Calculated properties

Mg5ZnO6 [C2/m], Au_Mg (site 3 of 3), 6.67% Au by DFT (PBE) → net μ_spin per cell 1 μ_B, largest local magnetic moment (spin contribution) 0.443 μ_B
monoclinic ZrO2 [P21/c], Vac_Zr×, 24-atom cell by MS2 → net μ_spin per cell 4 μ_B, largest local magnetic moment (spin contribution) 0.471 μ_B
cubic BAs [F-43m], neutral As vacancy, 54-atom cell by DFT (r2SCAN) (remark: doubtful) → net μ_spin per cell 0.926 μ_B
gamma-LiAlO2, Vac_Al×, 32-atom cell by PBE+D3(BJ) → net μ_spin per cell 3 μ_B, largest local magnetic moment (spin contribution) 0.697 μ_B
GaAl3N4 [P3m1], Vac_Ga×, under +3% of biaxial strain in the (0001) plane, 32-atom cell by DFT (PBEsol) (remark: doubtful: the moment doesn't fit the electron count, so bands are partly filled on this k-mesh) → net μ_spin per cell 2.121 μ_B, largest local magnetic moment (spin contribution) 0.441 μ_B
ScGaN2 [R-3m], Si_N, 1 in 14 by DFT-LDA (remark: doubtful) → net μ_spin per cell 0.296 μ_B, largest local magnetic moment (spin contribution) 0.042 μ_B
In3GaN4 [P3m1], Vac_In× (site 1 of 3), 32-atom cell by DFT (PBEsol) (remark: doubtful: the moment doesn't fit the electron count, so bands are partly filled on this k-mesh) → net μ_spin per cell 2.845 μ_B, largest local magnetic moment (spin contribution) 0.456 μ_B
wurtzite InN [P63mc], neutral N interstitial, 36-atom cell by DFT (PBE) (remark: doubtful: the moment doesn't fit the electron count, so bands are partly filled on this k-mesh) → net μ_spin per cell 1.549 μ_B, largest local magnetic moment (spin contribution) 0.444 μ_B